Calculations on a Cu2HfS2Se(0 0 1) slab (C2/m) (19.9 Å film) with HSE06 yield a calculated band gap of 1.56 eV. Calculations on substitutional Ta on the In site (7-fold site) in Pd3In7 (Im-3m) (1 in 28) with r2SCAN+D3(BJ) yield a substitution energy of 2.33 eV.